cubic gallium(III) nitride(110) slab, 11.1 Å film; DFT (LDA) (remark: doubtful: it includes the strain energy of another functional's geometry); E_surf 2.12 J/m^2
AlN (aluminum nitride), (10-10) surface plane, 13.5 Å film; r2SCAN+rVV10 (remark: doubtful: it includes the strain energy of another functional's geometry); E_surf 2.62 J/m^2
ordered Mg0.5Zn0.5O(11-20) slab in R-3m, 4.6 Å film; CHGNet 0.3.0+D3(BJ) (machine-learned potential); E_surf 2.02 J/m^2
InGaSb2 in Cm, (010) surface, 8.7 Å film; DFT-PBEsol (remark: doubtful: it includes the strain energy of another functional's geometry); E_surf 0.48 J/m^2